Calculated properties

At the transition-state theory with Eckart tunneling on PBE0-D3(BJ)//ωB97X-D3(BJ) level, the gas-phase reaction HCl + Si(NH2)4 → NH3 + SiCl(NH2)3 (second reactant: a molecular model of an amino group; surface modeled: silicon nitride) (remark: not checked against measurements; overstated, as the saddle lies below the reactants) shows a log10 k_HPL at 100 °C (k in cm³/molecule/s) of -10.4, a log10 k_HPL at 200 °C (k in cm³/molecule/s) of -10.9, a log10 k_HPL at 300 °C (k in cm³/molecule/s) of -11.3 and a log10 k_HPL at 400 °C (k in cm³/molecule/s) of -11.5. At the DD-PBE0 level, an O vacancy holding two H in amorphous In-Ga oxide (In:Ga = 1:5) (remark: a learned potential made the glass; not checked against measurements) shows a spread (1σ) over sites in the smallest single-hop diffusion barrier of H among the cations, charge state 0 of 0.38 eV, a σ over sites of the lowest single-hop ΔE‡ for 2 M–H → M–H + OH at q = 0 of 0.34 eV and a standard deviation among sites of the lowest energy barrier for two metal-bonded hydrogen atoms to combine into H₂ in a single hop (charge 0) of 0.30 eV. At the r2SCAN on r2SCAN+rVV10 geometries level, a surface Al atom (bonded to Al, and to 2 O, Cl and Mo of the adsorbate; 2.0 Å above the adsorbate-free surface's top heavy atom) beside the adsorbed product of the step MoO2Cl* → MoO2* + Cl* (earlier: MoO2Cl2 dissociates at its bond to Cl) on bare Al(111) slab (coverage 0.91 per nm²) (remark: the product may have lower forms) shows a ground-state partial charge on Al from Bader analysis of 2.30 e and a Bader charge on core-ionised Al, counting the hole's positive charge of 1.92 e. At the r2SCAN with half a core hole level, an O atom (neighbours Ga at 1.89 Å (which has 4 O), Ga at 2.05 Å (5 O), In at 2.32 Å (5 O), In at 2.35 Å (5 O); 2.8 Å from the defect) at an O vacancy (charge 0; the missing O was bonded to 3 In and 1 Zn; nearest metals Zn at 1.6 Å, In at 1.6 Å, In at 2.3 Å, In at 2.5 Å and Ga at 3.6 Å) in a-InGaZnO₄ (1 eV broadening, energy scale calibrated to ZnO's measured peak) (remark: such values missed their lab check; a learned potential made the glass) shows an E_onset (O K-edge, σ = 0.25 Mb) of 531.37 eV, an E_centroid (O K-edge XAS, 528–548 eV) of 538.66 eV, an O K-edge NEXAFS peak position (1st of 2) of 535.1 eV and an O K-edge absorption peak energy (2nd of 2 peaks) of 538.9 eV.